Computed values

MnPt3O6 (space group Cmmm) by r2SCAN+U → size of the spin moment per manganese atom with spin-orbit interaction included 4.29 Bohr magnetons
TlBe2WF8 (space group R-3) by r2SCAN+U → size of the spin moment per tungsten atom with spin-orbit interaction included 1.52 Bohr magnetons, net μ_spin (SOC) 2.96 μB per formula unit
BaCoIrGe2 (space group I-4m2) by r²SCAN → size of the spin moment per cobalt atom with spin-orbit interaction included 0.48 Bohr magnetons
TiNb3Te6 (space group P6322) by r2SCAN+rVV10 → size of the spin moment per titanium atom with spin-orbit interaction included 0.96 Bohr magnetons, net μ_spin (SOC) 1.07 μB per formula unit
Hf4MnCu (space group P4/mmm) by r²SCAN → size of the spin moment per manganese atom with spin-orbit interaction included 3.74 Bohr magnetons, net μ_spin (SOC) 3.58 μB per formula unit
Ba3PtO6 (space group C2/m) by r²SCAN → size of the spin moment per platinum atom with spin-orbit interaction included 0.52 Bohr magnetons, size of the spin moment per oxygen atom with spin-orbit interaction included 0.13 Bohr magnetons, net μ_spin (SOC) 1.62 μB per formula unit
Gd6AmO12 (space group R-3) by r²SCAN → size of the spin moment per gadolinium atom with spin-orbit interaction included 6.80 Bohr magnetons, size of the spin moment per americium atom with spin-orbit interaction included 3.08 Bohr magnetons
Na3Np2ZrS6 (space group C2/m) by r²SCAN → size of the spin moment per neptunium atom with spin-orbit interaction included 3.50 Bohr magnetons, size of the spin moment per zirconium atom with spin-orbit interaction included 0.40 Bohr magnetons